- Cmcm InI(010) covered by Fm-3m Pb(110): r²SCAN+rVV10 (remark: this method failed a lab check: work of separation) work per unit area to separate the interface into two free surfaces 0.425 J m-2
- P63/mmc WB2(0001) on P-3m1 BaMg2Sb2(0001): r²SCAN+rVV10 (remark: this method failed a lab check: work of separation) work per unit area to separate the interface into two free surfaces 2.16 J m-2
- 2L-NiI2: r²SCAN+rVV10 energy per unit area required to separate the layers 0.227 J m-2, tangential stiffness 9.90 GPa/nm, interlayer gap measured between outermost atom centers 3.59 angstrom
- Fddd TiSi2(010) on Fm-3m Al(111): r²SCAN+rVV10 work per unit area to separate the interface into two free surfaces 2.53 J m-2, shortest interatomic distance across the interface 2.49 angstrom, Φ(TiSi2) − Φ(Al) 0.471 eV